First-principles data

CaYSb [P4/nmm], in the CaScSb lattice by rMS-RPBEl -> computed band gap 0.00 eV
CaC2-type SrC2, under biaxial strain of -1.2% in the (110) plane by hybrid DFT (HSE06) -> computed band gap 2.93 eV
NaLaIn2Cl6 [R3] by DD-PBE0 -> computed band gap 5.66 eV
Li2CdPbO4 [I-42m] by GW (G0W0@HSE06) -> computed band gap 2.69 eV